Calculated properties

crystal  space group  system  method  remark  largest spin moment on one atom [μB]
La2CoAlO6  R-3  (11-20) surface, 5.4 Å film  HISS  -  3.122
LiSc2NbO6  R3  Ti substitutional on Nb, 1 out of 4  PBEsol  doubtful: differences from other cells or methods may come from unequal k-meshes, smearings or other settings  0.169
Gd2OS2  P21/c  -  r2SCAN  -  6.926
CdCoOS(100) slab  P4/nmm  11.2-Å-thick slab  HISS  -  2.577